Relaxed structures from a DFT study of interstitial F in amorphous Ga-Zn oxide (Ga:Zn = 5:1)

They can include metastable forms and reference structures, such as a clean host or a free molecule. Learned potentials proposed many of the starting structures, and made any amorphous part.

A periodic cell (FGa60O102Zn12, charge -1), relaxed in r2SCAN:
175
Lattice="12.8269 0 0 0 12.8269 0 0 0 12.8269" pbc="T T T"
O 5.344 6.073 0.149
Ga 1.516 4.061 0.328
O 8.065 5.167 0.29
O 2.47 8.646 0.25
Ga 5.032 12.776 0.259
Ga 8.428 9.051 0.434
O 6.649 2.793 0.74
Ga 6.282 4.606 0.743
O 10.248 8.845 0.737
Ga 3.822 9.819 0.779
O 0.003 10.263 0.788
Ga 1.19 11.712 0.767
O 11.17 1.054 0.93
O 12.521 4.848 1.004
O 12.755 7.617 1.116
Ga 5.737 7.639 1.341
Ga 11.007 10.506 1.285
Ga 0.152 1.746 1.392
O 2.206 5.545 1.359
O 3.775 0.731 1.451
Ga 3.567 2.523 1.498
O 6.367 12.488 1.471
Ga 1.196 8.991 1.573
O 2.405 10.729 1.749
O 9.243 11.187 1.654
O 7.453 8.245 1.827
Zn 7.136 1.363 2.013
O 1.805 2.916 1.998
Ga 8.701 4.825 1.988
O 0.757 0.124 2.078
Ga 0.628 6.244 2.091
O 4.588 3.914 2.295
O 4.927 9.503 2.264
Ga 11.366 4.367 2.394
O 10.116 5.925 2.411
Ga 10.427 1.601 2.528
O 9.665 3.371 2.576
O 6.964 4.992 2.575
Ga 3.564 5.528 2.552
O 4.763 6.857 2.696
O 12.088 2.684 2.777
Zn 5.717 11.251 2.816
O 1.605 7.758 3.023
O 8.798 0.814 3.109
O 11.63 10.687 3.072
Ga 8.831 11.782 3.33
Zn 3.002 0.15 3.438
O 12.444 5.54 3.561
Ga 7.749 8.881 3.575
Ga 12.688 12.138 3.597
O 6.785 2.31 3.703
Ga 5.938 3.904 3.684
O 7.358 10.7 3.71
O 11.366 0.569 3.883
Ga 10.633 6.891 3.904
Zn 4.633 8.451 3.856
Zn 1.856 3.373 3.981
O 9.467 8.412 4
O 4.444 11.855 4.117
O 2.875 5.137 4.246
O 11.938 8.18 4.187
O 3.217 2.003 4.311
Ga 10.83 9.713 4.578
O 1.396 12.548 4.571
Ga 0.829 7.739 4.704
O 6.458 8.2 4.671
Ga 8.299 1.865 4.778
O 9.633 11.149 4.87
Ga 11.906 1.965 4.989
O 0.31 3.34 5.143
O 5.49 4.767 5.291
O 3.658 7.741 5.311
O 10.112 2.509 5.356
O 10.558 5.726 5.408
F 12.36 11.196 5.44
Ga 12.377 5.006 5.6
Ga 3.927 5.906 5.563
O 8.047 0.311 5.748
O 1.355 9.144 5.817
Ga 4.922 11.827 5.856
O 0.699 6.416 6.019
Ga 3.537 1.781 6.075
O 7.536 2.922 6.191
Ga 8.279 11.258 6.188
Ga 7 7.988 6.404
O 11.118 9.405 6.447
Ga 0.933 12.668 6.355
O 4.995 0.755 6.465
O 12.2 0.86 6.515
O 7.687 6.23 6.549
Ga 3.088 9.034 6.54
Ga 6.87 4.538 6.659
O 8.355 9.205 6.692
O 6.483 11.177 6.678
O 4.016 10.544 6.843
Ga 0.014 9.812 6.928
Zn 6.809 1.216 6.992
Ga 9.529 5.899 6.976
O 2.281 0.826 7.085
Ga 10.114 3.034 7.124
Zn 10.626 0.057 7.17
O 3.202 3.11 7.344
O 11.742 4.066 7.256
O 4.063 5.96 7.41
O 5.688 8.441 7.621
Ga 9.877 8.751 7.627
O 0.885 11.299 7.62
O 9.354 11.611 7.702
Zn 1.086 7.174 7.845
O 9.062 4.333 7.85
O 10.213 7.066 8.096
O 2.808 8.167 8.134
O 9.948 1.585 8.236
Ga 4.143 4.341 8.242
Ga 5.746 10.309 8.173
O 6.023 4.239 8.308
O 0.029 8.728 8.44
Ga 2.324 1.791 8.691
Ga 4.457 7.529 8.7
O 7.009 0.962 8.856
Ga 12.634 4.16 8.874
O 1.004 5.567 8.86
O 7.225 10.124 9.345
O 4.793 11.53 9.3
O 10.036 9.473 9.376
Ga 8.851 10.92 9.358
Ga 8.704 1.059 9.497
O 0.929 2.808 9.511
Ga 1.169 11.485 9.451
O 1.463 0.424 9.738
Zn 5.368 0.485 9.712
O 3.891 1.783 9.745
Zn 9.486 4.085 9.817
Ga 11.812 9.302 9.824
O 3.492 4.43 9.976
Ga 6.488 4.981 9.966
O 5.405 6.48 10.001
O 12.231 11.124 9.962
O 11.35 4.271 10.159
O 4.812 8.925 10.18
O 8.204 5.451 10.273
Ga 2.023 5.497 10.376
O 2.169 10.295 10.42
O 9.024 12.339 10.491
Ga 3.975 10.54 10.587
O 8.668 2.461 10.742
Ga 0.48 1.54 10.934
O 2.843 7.061 10.865
O 11.435 1.103 10.961
Ga 4.216 3.037 11.045
Zn 6.738 9.226 10.999
O 5.992 3.645 11.166
O 12.491 8.42 11.251
Zn 1.631 8.579 11.321
Ga 11.779 12.152 11.428
Ga 4.578 7.208 11.55
O 0.841 4.985 11.649
O 5.704 0.949 11.669
Ga 8.761 6.263 11.817
Ga 7.169 2.142 11.907
O 7.979 7.9 11.865
Ga 11.722 4.73 11.973
O 10.619 6.327 12.015
O 0.646 12.568 12.091
Ga 10.239 1.87 12.272
O 7.704 10.476 12.336
O 4.243 11.217 12.354
O 10.571 11.311 12.418
O 0.621 2.451 12.551
O 3.332 3.305 12.628
Ga 8.787 11.943 12.59
O 10.464 3.6 12.68
Ga 11.486 7.803 12.674
O 5.173 8.59 12.67
O 8.582 0.959 12.813

A periodic cell (FGa60O102Zn12, charge -1), relaxed in HSE06:
175
Lattice="12.8269 0 0 0 12.8269 0 0 0 12.8269" pbc="T T T"
O 5.361 6.07 0.137
O 2.463 8.656 0.249
Ga 1.504 4.058 0.335
O 8.084 5.187 0.298
Ga 5.029 12.776 0.26
Ga 8.43 9.05 0.429
O 6.667 2.803 0.728
Ga 6.31 4.614 0.725
O 10.248 8.852 0.727
Ga 3.819 9.816 0.779
O 12.824 10.264 0.812
Ga 1.181 11.709 0.783
O 11.169 1.064 0.944
O 12.512 4.849 1
O 12.758 7.618 1.107
Ga 5.738 7.634 1.329
Ga 11.002 10.508 1.292
O 3.78 0.742 1.443
Ga 0.15 1.746 1.401
O 2.195 5.536 1.372
Ga 3.56 2.527 1.488
O 6.353 12.501 1.48
Ga 1.197 8.992 1.572
O 2.399 10.722 1.744
O 9.247 11.194 1.651
O 7.447 8.253 1.818
Zn 7.132 1.372 2.017
O 1.805 2.914 2
Ga 8.708 4.833 1.994
O 0.745 0.122 2.084
Ga 0.622 6.249 2.088
O 4.58 3.905 2.304
O 4.921 9.506 2.258
Ga 11.374 4.375 2.401
O 10.115 5.926 2.431
Ga 10.431 1.613 2.538
Ga 3.564 5.518 2.549
O 9.677 3.382 2.564
O 6.966 4.987 2.561
O 4.757 6.852 2.674
O 12.089 2.692 2.773
Zn 5.714 11.249 2.818
O 1.584 7.764 3.023
O 8.803 0.82 3.113
O 11.618 10.702 3.082
Ga 8.828 11.788 3.322
Zn 3.008 0.158 3.467
O 12.444 5.549 3.556
Ga 7.753 8.883 3.565
Ga 12.681 12.147 3.605
O 6.798 2.328 3.703
Ga 5.939 3.91 3.672
O 7.363 10.697 3.691
Zn 4.653 8.435 3.847
O 11.374 0.588 3.887
Ga 10.629 6.895 3.914
Zn 1.859 3.376 3.988
O 9.466 8.415 3.996
O 4.447 11.856 4.127
O 2.886 5.138 4.245
O 11.928 8.183 4.192
O 3.204 2 4.342
Ga 10.822 9.719 4.577
O 1.387 12.55 4.58
Ga 0.814 7.741 4.703
O 6.475 8.196 4.667
Ga 8.294 1.865 4.787
O 9.619 11.149 4.862
Ga 11.9 1.97 5.004
O 0.294 3.35 5.133
O 5.499 4.776 5.276
O 3.674 7.74 5.309
O 10.105 2.508 5.367
O 10.56 5.73 5.414
F 12.363 11.2 5.444
Ga 12.372 5.009 5.604
Ga 3.936 5.908 5.554
O 8.033 0.313 5.743
O 1.358 9.131 5.825
Ga 4.919 11.818 5.862
O 0.689 6.418 6.013
Ga 3.528 1.771 6.098
O 7.525 2.925 6.194
Ga 8.278 11.265 6.185
Ga 7.01 7.987 6.399
O 11.123 9.416 6.442
Ga 0.929 12.672 6.362
O 4.982 0.742 6.47
O 12.2 0.863 6.517
O 7.685 6.225 6.545
Ga 3.093 9.023 6.538
Ga 6.861 4.54 6.653
O 8.359 9.204 6.687
O 6.484 11.167 6.668
O 4.023 10.528 6.839
Ga 0.019 9.812 6.926
Zn 6.796 1.218 6.988
Ga 9.523 5.898 6.976
O 2.267 0.83 7.104
Ga 10.12 3.037 7.132
Zn 10.625 0.07 7.186
O 11.75 4.056 7.258
O 3.212 3.095 7.368
O 4.067 5.953 7.397
O 5.703 8.438 7.621
Ga 9.883 8.76 7.615
O 0.878 11.301 7.623
O 9.352 11.611 7.692
O 9.072 4.335 7.849
Zn 1.086 7.166 7.844
O 10.2 7.076 8.081
O 2.821 8.149 8.126
O 9.939 1.591 8.242
Ga 4.14 4.348 8.243
Ga 5.759 10.306 8.168
O 6.018 4.25 8.304
O 0.026 8.726 8.431
Ga 2.321 1.79 8.71
Ga 4.472 7.527 8.691
O 7.003 0.942 8.848
Ga 12.635 4.159 8.878
O 1.002 5.565 8.87
O 7.237 10.119 9.335
Ga 8.857 10.92 9.345
O 4.81 11.513 9.306
O 10.049 9.484 9.358
Ga 8.691 1.054 9.495
O 0.918 2.799 9.514
Ga 1.173 11.486 9.453
Zn 5.364 0.482 9.721
O 1.457 0.422 9.752
O 3.877 1.777 9.773
Zn 9.481 4.077 9.826
Ga 11.817 9.301 9.816
O 3.481 4.43 9.97
Ga 6.483 4.977 9.965
O 5.394 6.471 9.995
O 12.244 11.117 9.971
O 11.348 4.29 10.151
O 4.82 8.914 10.185
O 8.195 5.444 10.284
Ga 2.017 5.497 10.384
O 2.183 10.295 10.405
O 9.027 12.334 10.476
Ga 3.986 10.53 10.588
O 8.637 2.458 10.723
Ga 0.477 1.539 10.943
O 2.838 7.052 10.883
O 11.443 1.091 10.975
Ga 4.205 3.051 11.046
Zn 6.757 9.224 10.986
O 5.98 3.645 11.161
O 12.486 8.428 11.248
Zn 1.632 8.585 11.319
Ga 11.796 12.143 11.433
Ga 4.576 7.208 11.542
O 5.717 0.936 11.674
O 0.837 4.97 11.651
Ga 8.769 6.268 11.81
Ga 7.17 2.134 11.903
O 7.989 7.902 11.861
Ga 11.717 4.731 11.966
O 10.623 6.334 12.014
O 0.655 12.555 12.1
Ga 10.251 1.856 12.283
O 7.719 10.475 12.333
O 4.25 11.21 12.355
O 10.582 11.322 12.426
O 0.626 2.439 12.561
O 3.323 3.311 12.626
O 10.459 3.592 12.641
Ga 8.8 11.939 12.582
Ga 11.488 7.809 12.671
O 5.158 8.579 12.672
O 8.595 0.952 12.79
